Computed values

Within RPA@PBEsol, TiN [P6_3/mmc, #194] (remark: doubtful: it includes the strain energy of another functional's geometry) is found to have an energy relative to the WC type structure of -125.1 meV/atom.
Au6Sn5 [C2/c] was studied in r2SCAN+SOC, where its density of states within about 0.4 eV of the Fermi level equals 0.358 states/eV per atom.
MgMnIrPt [F-43m, #216] was studied in DFT-HSE06 (remark: not the ground state), where its lowest optical phonon at the zone centre (negative if imaginary) equals 133.2 cm⁻¹.
Within SCAN+rVV10, C12H10Cl2HgN2O4 [P-1, #2] is found to have a theoretical smallest direct gap of 2.495 eV.
TaNb2W3Al2 [C2, #5] (on the lattice of TaMo2W3Al2) was studied in DFT (LDA), where its theoretical band gap equals 0.00 eV.
Within vdW-DF2, Sc2Hg3Sb4 [P-43m, #215] (+3.6% uniaxial strain along [110]) (remark: doubtful: the result may have an error that comes from the set-up or the analysis) is found to have a hole mass (harmonic mean over directions) of 0.137 m_e.
TiAg6Al5 [Cmmm, #65] (+1.5% biaxial strain in the (001) plane) was studied in DFT-r2SCAN, where its longest distance from Al to its first shell of neighbours equals 3.016 Å and its strain normal to the (001) plane equals -2.390 %.
Within MACE-MPA-0 (machine-learned potential), EuNi4Sb2 [I4/mcm, #140] (remark: without LO-TO splitting) is found to have a highest zone-center phonon of 227 cm-1.
Within BEEF-vdW, Li4IrO4 [I4/m, #87] (remark: not the ground state) is found to have a formation energy of -1.63 eV/atom.
Within DFT-PBEsol, YTa7O19 [P-6c2, #188] (+1.5% biaxial strain in the (0001) plane) is found to have an energy relative to the unstrained cell of 7.310 meV/atom and a mean in-plane stress, positive in tension of 6.109 GPa.
NaH6PO6 [P2_12_12_1, #19] (at 2.5 GPa) was studied in DD-r2SCANH, where its theoretical smallest direct gap equals 10.49 eV.
Within DFT-HSE06, UCoP2 [P4/nmm, #129] (+1% uniaxial strain along [001]) (remark: doubtful) is found to have a volume of 16.3 Å³/atom.